amorphous-phase InGaZnO4, Ga atom (bonded to 4 O; 3.02 Å from the defect) at an O vacancy holding one H (charge -1; as H on metal; the missing O was bonded to 3 In and 1 Zn; nearest metals In at 2.1 Å, Zn at 2.3 Å, In at 2.5 Å, In at 2.8 Å and Ga at 3.0 Å) / HSE06 on r²SCAN geometries (remark: such values missed their lab check; a learned potential made the glass; it may ionize in a larger cell; metals trap two of the electrons, and in HSE06 such forms are almost never as stable as charge +1; includes a lasting rearrangement of the glass) / ⁷¹Ga quadrupolar coupling constant C_Q: -18.4 MHz
amorphous 1:4:1 indium-gallium-zinc oxide, Ga atom (bonded to 4 O; 3.77 Å from the defect) at an O vacancy holding one H (charge +1; as H on metal; the missing O was bonded to 3 Ga; nearest metals Ga at 1.8 Å, Ga at 2.3 Å, Ga at 2.8 Å, Ga at 3.0 Å and Ga at 3.1 Å) / LAK on r²SCAN geometries (remark: such values missed their lab check; a learned potential made the glass) / ⁷¹Ga quadrupolar coupling constant C_Q: 24.3 MHz
a-GaZnO (Ga:Zn = 5:1), Ga atom (bonded to 4 O at 1.82 to 1.89 Å), melt-quench model no. 1, without defects / LAK on r²SCAN geometries (remark: such values missed their lab check; a learned potential made the glass) / ⁷¹Ga quadrupolar coupling constant C_Q: -16.6 MHz
amorphous Ga2O3, Ga atom (with a share of the trapped electrons; neighbours O at 1.86, 1.88 and 1.92 Å; nearest metal Ga at 2.41 Å; 4.73 Å from the defect) at interstitial H (charge -1; as a hydroxyl; nearest metals Ga at 2.4 Å, Ga at 2.5 Å, Ga at 2.5 Å, Ga at 2.6 Å and Ga at 2.9 Å) / LAK on r²SCAN geometries (remark: such values missed their lab check; a learned potential made the glass; metals trap two of the electrons, and in HSE06 such forms are almost never as stable as charge +1) / ⁷¹Ga quadrupolar coupling constant C_Q: 19.6 MHz / asymmetry parameter η of the electric field gradient tensor: 0.43
amorphous 2:2:1 indium-gallium-zinc oxide, Ga atom (bonded to 4 O at 1.80 to 1.88 Å), melt-quench model no. 3, without defects / r²SCAN with semicore states (remark: such values missed their lab check; a learned potential made the glass) / ⁷¹Ga quadrupolar coupling constant C_Q: 17.2 MHz
amorphous 1:2:1 indium-gallium-zinc oxide, Ga atom (bonded to 4 O; to 5 O without the defect; 2.27 Å from the defect) at an O vacancy (charge +2; the missing O was bonded to 2 Ga and 1 Zn; nearest metals Zn at 2.2 Å, Ga at 2.3 Å, Ga at 2.3 Å, Ga at 3.0 Å and Ga at 3.2 Å) / LAK on r²SCAN geometries (remark: such values missed their lab check; a learned potential made the glass) / ⁷¹Ga quadrupolar coupling constant C_Q: 21.2 MHz
a-InGaO (In:Ga = 1:2), Ga atom (bonded to 4 O; 3.92 Å from the defect) at interstitial H (charge -1; as H on metal; nearest metals In at 1.8 Å, In at 2.0 Å, Ga at 2.8 Å, In at 3.0 Å and In at 3.6 Å) / HSE06 on r²SCAN geometries (remark: such values missed their lab check; a learned potential made the glass; usually not the lowest form at this charge; includes a lasting rearrangement of the glass) / ⁷¹Ga quadrupolar coupling constant C_Q: -9.9 MHz
amorphous 1:3:2 indium-gallium-zinc oxide, Ga atom (bonded to 4 O; 3.80 Å from the defect) at interstitial H (charge -1; as a hydroxyl; nearest metals Ga at 2.4 Å, Zn at 2.6 Å, In at 2.9 Å, Zn at 3.0 Å and Zn at 3.0 Å) / r2SCAN (remark: such values missed their lab check; a learned potential made the glass; metals trap two of the electrons, and in HSE06 such forms are almost never as stable as charge +1; includes a lasting rearrangement of the glass) / ⁷¹Ga quadrupolar coupling constant C_Q: -13.5 MHz / asymmetry parameter η of the electric field gradient tensor: 0.19